Simulation summary

crystal, case, method, remark, "χ (bulk CBM, two-surface average) [eV]"
free-standing (101) slab of nonpolar orthorhombic (Pbcn) Hf0.5Zr0.5O2 with 8 cation layers, "orientation given in the axes of a 4.9 × 5.7 × 5.2 Å cell, Hf planes alternating with Zr planes, 3 H2O per surface, in-plane cell area 41 Å²", one-shot HSE06 on r²SCAN+rVV10 orbitals and geometries, not checked against measurements; sensitive to the arrangement of H; the k-mesh can miss a band edge, 0.77